{"compound": "GaMgO4Sc", "space_group": "Imma", "method": "GGA-PBEsol", "remark": "doubtful", "direction-averaged hole mass m_h (harmonic mean) [mₑ]": 1.189}
{"compound": "ordered W0.25Mo0.75S2", "space_group": "Imm2", "system": "+1.6% biaxial strain parallel to (010), zero out-of-plane strain", "method": "PBE+D3(BJ)", "direction-averaged hole mass m_h (harmonic mean) [mₑ]": 0.653, "E_strain [meV per atom]": 7.370, "average in-plane normal stress (+ tensile, − compressive) [GPa]": 4.375}
{"compound": "InScO3", "space_group": "R3c", "method": "SCAN", "direction-averaged hole mass m_h (harmonic mean) [mₑ]": 1.931}
{"compound": "ordered Ge0.3125Si0.6875", "space_group": "Pm", "system": "-0.5% (001) biaxial strain", "method": "GLLB-SC", "direction-averaged hole mass m_h (harmonic mean) [mₑ]": 0.185}
{"compound": "AlAs3Ga2", "space_group": "Cm", "system": "-1.5% [100] uniaxial strain", "method": "PW91", "direction-averaged hole mass m_h (harmonic mean) [mₑ]": 0.096}
{"compound": "As3Ga6P2Sb", "space_group": "Cm", "method": "GGA-PBEsol", "remark": "doubtful: the gap is so narrow that the bands may be inverted", "direction-averaged hole mass m_h (harmonic mean) [mₑ]": 0.082}
{"compound": "Sn2TiGeS4Se4", "space_group": "C2", "system": "on the lattice of Sn2SiGeS4Se4", "method": "SCAN", "direction-averaged hole mass m_h (harmonic mean) [mₑ]": 0.768}
{"compound": "Ag3K2Na3Se4", "space_group": "Cm", "method": "AM05", "remark": "doubtful", "direction-averaged hole mass m_h (harmonic mean) [mₑ]": 0.808}
{"compound": "oldhamite (calcium sulfide)", "system": "-0.75% (001) biaxial strain", "method": "PBE+D3", "direction-averaged hole mass m_h (harmonic mean) [mₑ]": 0.490, "E_strain [meV per atom]": 1.204, "average in-plane normal stress (+ tensile, − compressive) [GPa]": -1.144}
{"compound": "AlB5N4P2", "space_group": "P3m1", "method": "rev-vdW-DF2", "direction-averaged hole mass m_h (harmonic mean) [mₑ]": 0.486}
{"compound": "SnGe2Si3N8", "space_group": "Pm", "system": "+1.2% biaxial strain in the (001) plane", "method": "GLLB-SC", "remark": "doubtful", "direction-averaged hole mass m_h (harmonic mean) [mₑ]": 1.733}
{"compound": "HfO12Pb4Sn2Zr", "space_group": "Amm2", "system": "+1% biaxial strain parallel to (100), zero out-of-plane strain", "method": "GGA-PBEsol", "direction-averaged hole mass m_h (harmonic mean) [mₑ]": 0.649, "E_strain [meV per atom]": 2.753, "average in-plane normal stress (+ tensile, − compressive) [GPa]": 3.067}
{"compound": "ordered Mg0.5Zn0.5O", "space_group": "Cm", "system": "-1.2% [010] uniaxial strain", "method": "GGA-PBEsol", "remark": "doubtful", "direction-averaged hole mass m_h (harmonic mean) [mₑ]": 0.843}
{"compound": "GeO4Ti", "space_group": "P2_1/c", "method": "LAK", "direction-averaged hole mass m_h (harmonic mean) [mₑ]": 1.733}
{"compound": "Ge4PbSe3Te2", "space_group": "R3m", "method": "r2SCAN meta-GGA", "direction-averaged hole mass m_h (harmonic mean) [mₑ]": 0.280}
{"compound": "LaNb2O8Y", "space_group": "C2", "system": "+3% (010) biaxial strain", "method": "GGA-PBEsol", "direction-averaged hole mass m_h (harmonic mean) [mₑ]": 1.764, "E_strain [meV per atom]": 19.16, "average in-plane normal stress (+ tensile, − compressive) [GPa]": 7.778}